At the r2SCAN+rVV10 level, Mg2Sb2Y (P-3m1) shows an interband ε2 (0.5 eV) of 0.47, an interband ε2 (0.75 eV) of 1.6, an interband ε2 (1 eV) of 3.3, an interband ε2 (1.25 eV) of 10, an interband ε2 (1.5 eV) of 6.8 and an interband ε2 (2 eV) of 5.4.
At the DFT (r2SCAN) level, A15 AsV3 shows an interband ε2 (0.5 eV) of 90, an interband ε2 (0.75 eV) of 50, an interband ε2 (1 eV) of 39, an interband ε2 (1.25 eV) of 45, an interband ε2 (1.5 eV) of 41 and an interband ε2 (2 eV) of 39.
At the DFT (r2SCAN) level, In2NiRh (P4/mmm) shows an interband ε2 (3 eV) of 8.8 and an interband ε2 (5 eV) of 7.7.
At the DFT (r2SCAN) level, AgIn8Sr2 (P4/mmm) shows an interband ε2 (3 eV) of 6.2 and an interband ε2 (5 eV) of 3.9.
According to DFT (r2SCAN), MgRh4Zr3 (R-3m) has an interband ε2 (3 eV) of 14 and an interband ε2 (5 eV) of 12.
According to r2SCAN+rVV10, Ba2Bi2In2Sb (C2/m) has an interband ε2 (3 eV) of 12 and an interband ε2 (5 eV) of 5.5.
At the DFT (r2SCAN) level, SrCaAg (Pnma) shows an interband ε2 (3 eV) of 2.3 and an interband ε2 (5 eV) of 2.6.
According to DFT (r2SCAN), Ga10NiY2 (I4/mmm) has an interband ε2 (3 eV) of 20 and an interband ε2 (5 eV) of 7.0.
At the r2SCAN+rVV10 level, CuGeSe3 (P21/m) shows an interband ε2 (3 eV) of 5.5 and an interband ε2 (5 eV) of 7.6.
At the DFT (r2SCAN) level, Cu6Ni (R-3m) shows an interband ε2 (0.5 eV) of 66, an interband ε2 (0.75 eV) of 27, an interband ε2 (1 eV) of 23, an interband ε2 (1.25 eV) of 23, an interband ε2 (1.5 eV) of 20 and an interband ε2 (2 eV) of 13.
At the DFT (r2SCAN) level, Ga2MoRh3 (P4/mmm) shows an interband ε2 (0.5 eV) of 36, an interband ε2 (0.75 eV) of 32, an interband ε2 (1 eV) of 35, an interband ε2 (1.25 eV) of 38, an interband ε2 (1.5 eV) of 36 and an interband ε2 (2 eV) of 26.
According to DFT (r2SCAN), GaHf2Ru5Si2 (P4/mbm) has an interband ε2 (0.5 eV) of 30, an interband ε2 (0.75 eV) of 8.6, an interband ε2 (1 eV) of 7.5, an interband ε2 (1.25 eV) of 13, an interband ε2 (1.5 eV) of 19 and an interband ε2 (2 eV) of 20.